DFT results

When Ba5As3O (#140) is calculated with r²SCAN, the magnetic moment is 0.0 μ_B/atom.
We ran optB88-vdW on Bi3Se4 (#166) and found that its magnetic moment is 0.0 μ_B/atom.
We ran r²SCAN on Sc3Sb2Se (#164) and found that its magnetic moment is 0.0 μ_B/atom.
We ran r²SCAN on Ba2ScAs2 (#72) and found that its magnetic moment is 0.0 μ_B/atom.
When Mg2Si2Sb3P (#5) is calculated with r²SCANh, the magnetic moment is 0.0 μ_B/atom.
When Mg2CdZn2Te5 (#119) is calculated with HSE, the magnetic moment is 0.0 μ_B/atom.
We ran r²SCAN on BaW2O4(PO4)2 (#14) and found that its magnetic moment is 0.0 μ_B/atom.
We ran r²SCAN on La3In7 (#65) and found that its magnetic moment is 0.0 μ_B/atom.